Calculations on CuNbO3 (R-3c) (-3% uniaxial strain along [11-20]) with GGA-PBE (remark: doubtful: the gap is so narrow that the bands may be inverted) yield a hole mass (harmonic mean over directions) of 1.986 m_e.
Calculations on ordered Hf0.2Zr0.8O2 (I4/m) (-1.5% (001) biaxial strain) with DFT-LDA yield a hole mass (harmonic mean over directions) of 0.692 m_e.
With GGA-PBEsol, we obtain for KInS2 (R-3m) (+0.75% (0001) biaxial strain) a hole mass (harmonic mean over directions) of 0.671 m_e, an energy relative to the unstrained cell of 0.801 meV/atom and a mean in-plane stress, positive in tension of 0.773 GPa.
Calculations on W4S7Te (Cm) (+1.6% uniaxial strain along [100], other dimensions held) with PBE+D3(BJ) yield a hole mass (harmonic mean over directions) of 0.728 m_e, an energy relative to the unstrained cell of 3.136 meV/atom and a uniaxial stress, positive in tension of 3.489 GPa.
With GGA-PBE, we obtain for sodium carbonate (C2/m) (+1% (010) biaxial strain) (remark: doubtful) a hole mass (harmonic mean over directions) of 3.091 m_e.
Calculations on PbSi4C5 (R3m) (+2.4% biaxial strain parallel to (0001), zero out-of-plane strain) with GGA-PBE yield a hole mass (harmonic mean over directions) of 0.615 m_e, an energy relative to the unstrained cell of 18.48 meV/atom and a mean in-plane stress, positive in tension of 10.03 GPa.
Experimentally, unstrained SiC (4H, P63mc) has a hole mass of 1 m_e (300 K). Calculations on 15R-SiC (R3m) (+0.5% uniaxial strain along [0001]) with WC yield a hole mass (harmonic mean over directions) of 0.723 m_e.
Calculations on ordered Sn2Ge0.5Si0.5O4 (P3m1) with GGA-PBEsol (remark: doubtful) yield a hole mass (harmonic mean over directions) of 0.867 m_e.